At the ωB97M-V//ωB97X-D3(BJ) level, gaseous CoF(iPr-amd) (name: (N,N'-diisopropylacetamidinato)fluorocobalt) shows a 2S+1 (ground state) of 4.
At the ωB97M-V//ωB97X-D3(BJ) level, gaseous Ru(NH2)Cl3 shows a multiplicity of the electronic ground state of 1.
According to ωB97M-V//ωB97X-D3(BJ), gaseous Mn(CF3)(CO)4⁻ (anion of: tetracarbonyl(trifluoromethyl)manganese) has a 2S+1 (ground state) of 2.
At the ωB97M-V//ωB97X-D3(BJ) level, gaseous MoCl5(thf)⁺ (cation of: pentachloro(tetrahydrofuran)molybdenum) shows a 2S+1 (ground state) of 1.
At the ωB97M-V//ωB97X-D3(BJ) level, gaseous Ru(Me-amd)2(NH2)2(CO) (Me-amd: N,N'-dimethylacetamidinate) (remark: a species has a lower, rearranged form) shows a multiplicity of the electronic ground state of 1.
At the ωB97M-V//ωB97X-D3(BJ) level, gaseous Co(OC6H5)Cp (remark: a ground state's spin is unsure) shows a multiplicity of the electronic ground state of 4.
According to ωB97M-V//ωB97X-D3(BJ), gaseous Ni(CH3N(CH3)NH)Cp has a multiplicity of the electronic ground state of 1.
According to ωB97M-V//ωB97X-D3(BJ), gaseous Co(EtCp)F⁺ (cation of: (ethylcyclopentadienyl)fluorocobalt) (remark: a ground state's spin is unsure; spin-contaminated) has a 2S+1 (ground state) of 3.
According to ωB97M-V//ωB97X-D3(BJ), gaseous Ir(cyclo[C(CH2CH2)CHCHCHCH])(CO)2 has a multiplicity of the electronic ground state of 2.
According to ωB97M-V//ωB97X-D3(BJ), gaseous Mo(SiBrF2)Br3 has a multiplicity of the electronic ground state of 3.